DFT results

Ag₃ICl₄ [C2/m] by r²SCAN+D4 → density 5.12 g/cm³, energy above competing phases 21 meV/atom